First-principles data

| Crystal | System | Functional | Result |
|---|---|---|---|
| gaseous Si(CH2Ph)Cl3⁻ | doublet, anion of: (benzyl)trichlorosilane | ωB97X-D3(BJ) | Hirshfeld charge on the Si atom 0.18 e; Hirshfeld charge on the benzyl ligand -0.30 e; least positive Hirshfeld charge on one Cl atom -0.33 e; most positive Hirshfeld charge on one Cl atom -0.24 e; Hirshfeld spin population on the Si atom 0.55; Hirshfeld spin population on the benzyl ligand 0.05 |
| gaseous Si(OH)3 | name: trihydroxosilicon | ωB97X-D3(BJ) | Hirshfeld charge on the Si atom 0.41 e; Hirshfeld charge on each hydroxo ligand -0.14 e; Hirshfeld spin population on the Si atom 0.71; Hirshfeld spin population on each hydroxo ligand 0.10 |
| gaseous SiCl2(NH3) | name: amminedichlorosilicon | ωB97X-D3(BJ) | Hirshfeld charge on the Si atom 0.11 e; Hirshfeld charge on each Cl atom -0.22 e; Hirshfeld charge on the ammine ligand 0.34 e |
| gaseous SiCl3I⁻ | doublet, anion of: trichloroiodosilane | ωB97X-D3(BJ) | Hirshfeld charge on the Si atom 0.14 e; least positive Hirshfeld charge on one Cl atom -0.29 e; most positive Hirshfeld charge on one Cl atom -0.22 e; Hirshfeld charge on the I atom -0.40 e; Hirshfeld spin population on the Si atom 0.42; lowest Hirshfeld spin population on one Cl atom 0.04 |